r2SCAN+U shifted to the HSE06 gap run on Li2NiCo(PO4)2 (P21/m) finished: direct optical absorption onset E_onset at 1 μm⁻¹ = 5.17 eV, calculated offset of the absorption onset above the band gap = 0.56 eV, direct optical absorption onset E_onset at 10 μm⁻¹ = 5.52 eV, α_dir(589 nm) = 0.00 per μm, ideal solar cell efficiency for a 0.5 μm thick absorber with direct absorption only = 0.0 %
DFT (r2SCAN) run on Fe3ZnB2 (C2/m) finished: mean Bader basin volume V_Bader of Fe = 9.9 Å3, mean Bader basin volume V_Bader of Zn = 12.8 Å3, mean Bader basin volume V_Bader of B = 7.6 Å3
DFT (r2SCAN) run on Li6U2ZrN6 (P-31m) finished: orbital-resolved DOS at EF for U 6d (eV⁻¹ per U atom) = 0.14, orbital-resolved DOS at EF for U 5f (eV⁻¹ per U atom) = 2.22, orbital-resolved DOS at EF for Zr 4d (eV⁻¹ per Zr atom) = 0.56, orbital-resolved DOS at EF for N 2p (eV⁻¹ per N atom) = 0.037
r2SCAN+rVV10 run on AgHgGaBr4 (I-4) finished: energy separation between the two highest valence bands = 1.09 eV
DFT (r2SCAN) run on PbMg(BO3)2 (R-3) finished: ab-plane hole mass = 2.5 m_0, hole effective mass along [001] = 32 m_0
r2SCAN+rVV10 run on FrTl5I6 (C2/m) finished: dNN(Tl–I) = 3.38 Å, dNN(Fr–I) = 3.73 Å
r2SCAN+rVV10 run on MnTaS4 (P2/m) finished: magnitude of the spin contribution to the manganese magnetic moment in the presence of SOC = 3.53 μB, total spin mag. moment incl. SO coupling = 3.87 μB per formula unit
r2SCAN+rVV10 run on PtO2 (R-3m) finished: calculated direct band gap with SOC = 2.26 eV
r2SCAN+rVV10 run on Sr3Pd4Bi4 (Immm) finished: free-carrier plasma frequency = 3.38 eV, √⟨v_F²⟩ = 4.92 ×10⁵ m/s, ρ0 × λ = 22.7 ×10⁻¹⁶ Ω m², min. plasma freq. = 2.65 eV, maximum plasma energy ħω_p = 3.90 eV, ρλ along the most favorable axis = 18.7 ×10⁻¹⁶ Ω m²
DFT (r2SCAN) run on Mg3Cu4Al7 (C2/m) finished: heat of formation = -0.1 eV per atom
DFT (r2SCAN) run on K3TmV2O8 (P-3m1) finished: dNN(V–O) = 1.64 Å, dNN(Tm–O) = 2.20 Å, dNN(K–O) = 2.55 Å
r2SCAN+U run on Cs2NpO2Cl4 (C2/m) finished: average partial charge on cesium by Bader partitioning = 0.89 e, average partial charge on neptunium by Bader partitioning = 2.73 e, average partial charge on oxygen by Bader partitioning = -0.88 e, average partial charge on chlorine by Bader partitioning = -0.69 e